First-principles data

PBE predicts that the (001) surface of stishovite (SiO2) (P42/mnm) (film 8.1 angstroms in thickness) (remark: doubtful: it includes the strain energy of another functional's geometry) has a surface energy of 2.37 J/m2. Experiment gives SiO2 (amorphous) a mean surface energy of 0.26 J/m² (296 K, total surface energy (enthalpy), heat of solution). PBE+D3(BJ) gives Janus PtSSe (P3m1) a lattice constant a of 3.679 Å, a lattice constant c of 4.692 Å, a density of 9.243 g/cm³, a mean distance to the nearest neighbour of 2.453 Å and a mean spacing of the layers of 4.692 Å. PET-OMat-S (machine-learned potential) gives the (110) surface of beta-CoGa (film 4.1 angstroms in thickness) a surface energy of 1.43 J/m2. PET-OMat-S (machine-learned potential) gives the (11-20) surface of Cu2CoRu (P3m1) (film 7.7 angstroms in thickness) a surface energy of 2.09 J/m2.